Calculated properties

* orthorhombic PAsO4 in Pnma, orthorhombic, -2% isotropic strain within the (100) plane: LDA hole conductivity effective mass (directional harmonic mean) 2.225 mₑ, strain energy Es 4.745 meV per atom, direction-averaged in-plane stress σip (positive for tension) -3.328 GPa
* monoclinic MnCr2Te4 in C2/m, monoclinic: r2SCAN N(E) within ~0.2 eV of EF 0.303 states/eV per atom, spin polarization near the Fermi level 63.31 %, maximum local spin moment 4.099 Bohr magnetons